| crystal | symmetry | case | theory | remark | result |
|---|---|---|---|---|---|
| alpha-GaN | - | lithium-silicon pair (Li_{Ga}–Si_{Ga}), in its lowest form at each charge | HSE06 hybrid DFT | not checked against measurements | relaxation volume of the defect with charge -1, electron chemical potential at the VBM -4.6 Å3; relaxation volume for q = -1, E_F at the CBM -10.7 Å3; dΔE_f/dε for (001) in-plane biaxial strain (positive in tension), q = -1, ε_F = 0 at the VBM 111 meV/%; lowest slope of formation energy vs. tensile strain among defect orientations, uniaxial stress along [100], charge -1, Fermi level at the valence band maximum 37 meV/%; maximum strain derivative of the defect formation energy over orientations, uniaxial tension along [100], charge state -1, Fermi level at the VBM 38 meV/% |
| 3C-SiC | F-43m | interstitial Co, in the lowest form on its migration path | HSE06 hybrid DFT | not checked against measurements | relaxation volume of the defect with charge +1, electron chemical potential at the VBM 9.8 Å3; relaxation volume for q = +1, E_F at the CBM 9.4 Å3 |
| zinc-blende GaAs | F-43m | Si on Ga's site next to interstitial H, in its lowest form at each charge | DD-r2SCAN | the pair may not be bound | relaxation volume of the defect with charge +2, electron chemical potential at the VBM 12.3 Å3; relaxation volume for q = +2, E_F at the CBM 48.6 Å3; biaxial strain coefficient of the defect formation energy ((001) plane, tensile positive), lowest value over all orientations, charge state +2, Fermi energy at the valence-band edge -80 meV/%; upper bound over defect orientations of the formation energy change per unit tensile biaxial strain in the (001) plane, charge +2, Fermi level at VBM -59 meV/%; lowest slope of formation energy vs. tensile strain among defect orientations, uniaxial stress along [110], charge +2, Fermi level at the valence band maximum -58 meV/%; maximum strain derivative of the defect formation energy over orientations, uniaxial tension along [110], charge state +2, Fermi level at the VBM -18 meV/% |
| beta-Ga2O3 | C2/m | lithium-tin pair (Li_{Ga}–Sn_{Ga}), in its lowest form at each charge | r2SCAN meta-GGA | not checked against measurements | relaxation volume of the defect with charge +1, electron chemical potential at the VBM 8.1 Å3; relaxation volume for q = +1, E_F at the CBM 15.3 Å3 |
| α-Al2O3 | R-3c | Ge on Al's site next to a vacancy of Al, in its lowest form at each charge | HSE06 hybrid DFT | not checked against measurements | relaxation volume of the defect with charge -2, electron chemical potential at the VBM 5.1 Å3; relaxation volume for q = -2, E_F at the CBM -11.3 Å3; dΔE_f/dε for (001) in-plane biaxial strain (positive in tension), q = -2, ε_F = 0 at the VBM -223 meV/%; dE_f/dε (uniaxial stress ∥ [100], tensile ε > 0, q = -2, E_F = E_VBM) -78 meV/% |
| monoclinic ZrO2 | P2_1/c | fluorine-niobium pair (F_{O}–Nb_{Zr}), in its lowest form at each charge | HSE06 hybrid DFT | the pair may not be bound; not checked against measurements | relaxation volume of the defect with charge +2, electron chemical potential at the VBM -2.7 Å3; relaxation volume for q = +2, E_F at the CBM -3.8 Å3; dΔE_f/dε for (001) in-plane biaxial strain (positive in tension), q = +2, ε_F = 0 at the VBM 142 meV/%; dE_f/dε (uniaxial stress ∥ [100], tensile ε > 0, q = +2, E_F = E_VBM) 89 meV/% |
| monoclinic HfO2 | P21/c | Nb on Hf's site next to a vacancy of O, in its lowest form at each charge | DD-r2SCAN | not checked against measurements | relaxation volume of the defect with charge +1, electron chemical potential at the VBM -4.4 Å3; relaxation volume for q = +1, E_F at the CBM -3.2 Å3; dΔE_f/dε for (001) in-plane biaxial strain (positive in tension), q = +1, ε_F = 0 at the VBM 102 meV/%; dE_f/dε (uniaxial stress ∥ [100], tensile ε > 0, q = +1, E_F = E_VBM) 60 meV/% |